DFT results

compound; space group; case; theory; surface energy [J/m²]
Rb2RuCl5Br; I4mm; (100) surface, 10.6 Å film; SevenNet-0 (machine-learned potential); 0.07